## clean AlN(10-10) surface, surface Al atom (bonded to 3 N, and to O of the adsorbate; level with the adsorbate-free surface's top heavy atom; one of 5 alike) beside reacted W(CO)6 (split into C6O5W (on Al and N) and O (on Al)), coverage 1.08 per nm²
r2SCAN+rVV10 results
remark: other products may be lower
d_min(Al–N): 1.80 Å
maximum Al–N bond length: 1.88 Å
Al–O bond length to the adsorbate: 1.94 Å